First-principles data

With PBEsol, we obtain for Pb4Ge2Se4TeS in Amm2 an average electron effective mass of 0.39 m_e.
Calculations on the cadmium indium aluminum oxide CdInAlO4 in Imma (+4.5% biaxial strain in the (001) plane, other dimensions held) with PBE yield an average electron effective mass of 0.18 m_e.
With rev-vdW-DF2, we obtain for a 2D sheet of SnGeSe2 an average electron effective mass of 0.28 m_e.
Calculations on the scandium gallium aluminum nitride ScGaAl2N4 in Pm (+4.5% biaxial strain in the (010) plane, other dimensions held) with PBE yield an average electron effective mass of 0.29 m_e.
With LDA, we obtain for ZnGeO2 in P4/nmm an average electron effective mass of 0.49 m_e.
With PBE, we obtain for Y2Sc2InN5 in R3m an average electron effective mass of 0.36 m_e.
Calculations on In2TeSe in P3m1 with r2SCAN+D3(BJ) yield an average electron effective mass of 0.10 m_e.
Calculations on TiSnS4 in P3m1 with PBE+D3(BJ) yield an average electron effective mass of 0.78 m_e.
Calculations on the bismuth titanium oxide Bi4Ti3O12 in C2/m (at 12 GPa) with PBE yield an average electron effective mass of 0.60 m_e.
Calculations on Al3PAs2 in Imm2 (-2% uniaxial strain along [010]) with PBEsol+SOC yield an average electron effective mass of 0.31 m_e.
With PBE, we obtain for the yttrium hafnium zirconium oxide Y2HfZrO7 in Cm (on the lattice of Y2HfTiO7) an average electron effective mass of 0.76 m_e.
Calculations on SnPbSi2O8 in Pmmm (on the lattice of SnGeSi2O8) with PBEsol yield an average electron effective mass of 0.32 m_e.
Calculations on Ta3NbO10 in Pm (at 20 GPa) with PBE yield an average electron effective mass of 0.52 m_e.
With LDA, we obtain for the scandium yttrium aluminum nitride ScYAlN3 in Imm2 (remark: doubtful) an average electron effective mass of 0.26 m_e.
With PBE, we obtain for vacancy-ordered double perovskite Rb2TeCl6 in Fm-3m (-1.2% biaxial strain in the (001) plane) an average electron effective mass of 0.65 m_e.
Calculations on the indium gallium aluminum phosphide InGaAlP3 in Imm2 (+2% biaxial strain in the (001) plane) with PBE yield an average electron effective mass of 0.11 m_e.
With rev-vdW-DF2, we obtain for the tin oxide SnO in Cmc2_1 (at 4 GPa) an average electron effective mass of 0.23 m_e.
With PBE, we obtain for N-phase NaNbO3 an average electron effective mass of 1.04 m_e.
With PBEsol, we obtain for the cesium rubidium zirconium chloride CsRbZrCl6 in F-43m (remark: doubtful) an average electron effective mass of 1.93 m_e.
Calculations on Ga4Se3S in P3m1 with LDA yield an average electron effective mass of 0.13 m_e.
With optB88-vdW, we obtain for Ba4Y2ScAlSe10 in Cm an average electron effective mass of 0.49 m_e.
Calculations on a sheet of WMoSe4 with GLLB-SC (remark: doubtful) yield an average electron effective mass of 0.46 m_e.
With PBEsol, we obtain for the cesium strontium chloride CsSrCl3 in Cm (-0.75% uniaxial strain along [100]) an average electron effective mass of 0.41 m_e.
With PBEsol, we obtain for SnSi3O8 in P2/m (-0.8% biaxial strain in the (001) plane) an average electron effective mass of 0.43 m_e.
With PBEsol, we obtain for GeSn2N4 in P2_1/m an average electron effective mass of 0.13 m_e.
Calculations on SnSi4C5 in P3m1 (+0.75% biaxial strain in the (0001) plane) with vdW-DF-C09 yield an average electron effective mass of 0.33 m_e.
Calculations on GaAl5N3P3 in Cm (+1% biaxial strain in the (001) plane, other dimensions held) with PBEsol yield an average electron effective mass of 0.24 m_e.
With LDA, we obtain for the scandium aluminum nitride Sc5AlN6 in R3 (on the lattice of Ga5AlN6) an average electron effective mass of 1.66 m_e.
With PBE, we obtain for the magnesium zinc scandium oxide MgZnSc4O8 in F-43m an average electron effective mass of 0.57 m_e.
Calculations on the gallium aluminum nitride GaAl2N3 in C222 with GLLB-SC yield an average electron effective mass of 0.29 m_e.
With r²SCAN, we obtain for the calcium hafnium oxide CaHf2O5 in Cmcm an average electron effective mass of 0.80 m_e.
Calculations on the indium gallium aluminum phosphide InGa2Al2P5 in Imm2 (-3.6% biaxial strain in the (010) plane, other dimensions held) with LDA yield an average electron effective mass of 0.35 m_e.